First-principles data

When the etch step (*O)2(*SiH)SiF + HF(g) → (*O)(*SiH)SiF2 + *OH (HF breaking the Si-O back bond; O inserted in two of its back bonds) on (100) silicon with a 2×1 dimer reconstruction and every dimer atom singly H-terminated (in-plane cell area of 1.18 nm²) is calculated with HSE06-D3(BJ)//r2SCAN+rVV10 (remark: its k-points omit Γ, so the gap may be too wide), the theoretical gap between the highest occupied and lowest unoccupied levels of the thin slab before reaction, including surface states is 2.24 eV, the E_HOMO − E_vac of the slab before reaction is -5.83 eV, the position of the slab's lowest empty level prior to reaction, with the vacuum level set to zero is -3.59 eV and the theoretical E_gap (thin slab, incl. surface states, products adsorbed) is 2.28 eV.
We ran HSE06-D3(BJ)//r2SCAN+rVV10 on the reaction O-H* + BMe3 → O-BMe2* + CH4 (first ligand exchange) on (101) face of α-cristobalite (SiO2) bearing 4.9 single silanols (≡Si–OH) per square nanometre (simulation cell of area 1.63 nm²) and found that its theoretical gap between the highest occupied and lowest unoccupied levels of the unreacted thin slab (surface states included) is 7.75 eV, its E_HOMO − E_vac of the slab before the reaction step is -9.19 eV, its slab ε_LUMO referenced to the vacuum level (before reaction) is -1.44 eV, its theoretical thin-slab E_g at the TS including surface states is 6.88 eV, its theoretical thin-slab band gap including surface states after the reaction and removal of any gaseous product is 6.90 eV and its vacuum-aligned highest occupied eigenvalue of the slab in the final state without any gas-phase product is -8.19 eV.